Computed values

We ran DFT (r2SCAN) on interstitial Ti in monoclinic HfO2 (space group P21/c) (net spin 1 μB at charge +1 and 0 μB at charge 0) (remark: the spin is unsure) and found that its mass-weighted displacement ΔQ between the charge states (+1/0) is 2.14 amu^½ Å and its largest displacement of an atom between the charge states (+1/0) is 0.12 Å.